We ran HISS on an As vacancy near the Al<sub>2</sub>O<sub>3</sub>/In<sub>0.5</sub>Ga<sub>0.5</sub>As(001) interface with As termination (d = 6.8 Å from interface 1 on the In<sub>0.5</sub>Ga<sub>0.5</sub>As side, upper In<sub>0.5</sub>Ga<sub>0.5</sub>As (001) face with As termination contacting Al<sub>2</sub>O<sub>3</sub>, 2×Ga + 2×In coordination) (remark: one site in one model; one charge is only metastable; the defect moves or rebonds away from this site; not converged with the cell's size; the same calculation in HSE06 missed its lab check) and found that its transition level above valence band of In0.5Ga0.5As (-1/-3) is 1.11 eV.